compound, symmetry, system, functional, remark, result
BiSbSe2Te, -, "Si atom occupying a Sb lattice site in a sheet, 1-in-7 replacement", HSE06+D3(BJ), doubtful, electron affinity 4.55 eV
rock-salt RbH, Fm-3m, "(110) surface, 10.5 Å film", DFT-PBEsol, -, distance between the film's outermost nuclei 8.236 Å; shortest distance between two atoms 2.832 Å
ScTaNb2Re2, "Imm2, #44", "Zr atom occupying a Nb lattice site, Zr doping level: 12.5%", DFT-PBE, -, lattice constant a 5.298 Å; lattice constant b 5.496 Å; lattice constant c 7.533 Å; mean distance from the doped site to its 6 nearest neighbours 2.737 Å; change in volume per atom 0.828 %
(11-20)-oriented ordered AlP0.5As0.5 surface, "R3m, #160", film 5.9 angstroms in thickness, DFT-r2SCAN, -, ionization energy 5.67 eV
alpha-Si3N4, P31c, "neutral N vacancy (site 1 of 4), 28-atom cell", DFT (LDA), -, net spin moment of the cell 1 μB; largest spin moment on one atom 0.467 μB
InGaAl4N6, "Cm, #8", -, DFT (LDA), -, calculated band gap 2.34 eV
TaW3Se4Te4, P3m1, "neutral Se vacancy (site 3 of 4), 36-atom cell, from the pure elements", PET-MAD-S 1.6 (machine-learned potential), doubtful: it includes the strain energy of another functional's geometry, defect formation energy 2.82 eV
ReTe2, Pa-3, "(110) surface, 4.6 Å film", DFT-PBEsol, -, density of states within about 0.2 eV of the Fermi level 0.824 states/eV per atom
SrCaSbI, P4/mmm, -, DFT-PBEsol, -, bulk modulus 32 GPa
perovskite Ti3AlC, -, "neutral antisite C on the Al sublattice, periodic cell with 35 atoms", DFT-PBEsol, -, density of states within about 0.4 eV of the Fermi level 0.655 states/eV per atom
BiSbSeTe2, "R3m, #160", "ultrathin sheet, 3-layer-thick film", HSE06@PBE, doubtful, ionization energy 4.56 eV
ordered Cs0.5Rb0.5O, "Imm2, #44", -, DFT-PBEsol, -, calculated smallest direct gap 1.843 eV
BiSbSe2I2, Pmn21, "Te substituting for Se (next to 1 Bi and 2 Sb), 1 in 8", PBE+D3(BJ), -, lattice constant a 4.168 Å; lattice constant b 8.684 Å; lattice constant c 10.54 Å; mean distance from the doped site to its 3 nearest neighbours 2.948 Å; change in volume per atom 1.541 %
Au2SnTe3, "Imm2, #44", -, DFT-PBEsol, -, density of states within about 0.2 eV of the Fermi level 0.249 states/eV per atom
Sr3CrN3, P63/m, "(0001) surface, 5.2 Å film", DFT-PBEsol, -, electron affinity 1.88 eV
(10-10)-oriented NbReSi surface, "P-62m, #189", film 17.8 angstroms in thickness, DFT-PBEsol, -, work function 4.51 eV
1T-SnSe2, "P-3m1, #164", "ultrathin sheet, 3-layer-thick film", PBE+D3(BJ), -, cleavage energy 0.37 J/m2
(10-10)-oriented LiAuF6 surface, "R-3, #148", film 4.3 angstroms in thickness, HSE06@PBE, -, calculated smallest direct gap 2.441 eV
(10-10)-oriented hexagonal Ag2O surface, -, film 11.1 angstroms in thickness, DFT-PBE, -, mean distance to the nearest neighbour 2.251 Å; distance between the film's outermost nuclei 9.418 Å; shortest distance between two atoms 2.193 Å
SnGe2SeTe2, "P3m1, #156", -, DFT-PBEsol, -, calculated widest gap near the Fermi level 0.242 eV; calculated gap between filled and empty levels 0.242 eV
SnGeO4, Cmmm, "(100) surface, 12.9 Å film", DFT-PBEsol, -, surface energy 1.18 J/m2
CdO, F-43m, -, DFT-PBE, -, shear modulus (Hill average) 17.93 GPa; Young's modulus (Hill average) 50.53 GPa; elastic constant C11 102.9 GPa; elastic constant C12 87.07 GPa; elastic constant C44 30.67 GPa; Poisson's ratio (Hill average) 0.409
ordered Zr0.5Ti0.5Si, "Pmn21, #31", -, DFT-PBE, -, volume 16.4 Å³/atom
NbRu3, "P4/mmm, #123", "Co atom occupying a Ru lattice site (site 2 of 2), (001)-oriented, in-plane biaxial strain of -1.6%, 1 of 24 sites doped", DFT-r2SCAN, -, substitution energy 0.21 eV
In, -, "(001)-oriented slab, approx. thickness 13 Å, Ti instead of the outermost In", DFT-PBE, doubtful, density of states within about 0.2 eV of the Fermi level 1.228 states/eV per atom
SnSiO4, Pmn21, "(100) surface, 8.9 Å film", PBE+D3(BJ), doubtful: it includes the strain energy of another functional's geometry, surface energy 1.46 J/m2
ZrTe2, P-3m1, "sheet, 2 layers", LDA (VWN), -, density of states within about 0.2 eV of the Fermi level 0.327 states/eV per atom
alpha-Ti, -, "substitutional Hf atom, Hf doping level: 6.25%", DFT-PBEsol, -, lattice constant a 2.911 Å; lattice constant c 4.616 Å; mean distance from the doped site to its 12 nearest neighbours 2.917 Å; change in volume per atom 1.915 %
(11-20)-oriented ordered Ga0.5Al0.5Bi surface, "P3m1, #156", film 8.9 angstroms in thickness, DFT-PBEsol, -, calculated band gap 0.63 eV
(0 1 0)-oriented Ge2BiSbTe5 surface, "Cm, #8", film 6.1 angstroms in thickness, DFT (LDA), doubtful: it includes the strain energy of another functional's geometry, surface energy 0.21 J/m2
(11-20)-oriented Pb4GeSeTe4 surface, "R3m, #160", film 4.4 angstroms in thickness, DFT-PBEsol, -, mean distance to the nearest neighbour 2.880 Å; distance between the film's outermost nuclei 2.599 Å; shortest distance between two atoms 2.515 Å
(0 1 0)-oriented ordered ScTa0.5Nb0.5O4 surface, "Cmmm, #65", film 10.4 angstroms in thickness, r2SCAN+D3(BJ)-ATM, -, ionization energy 7.33 eV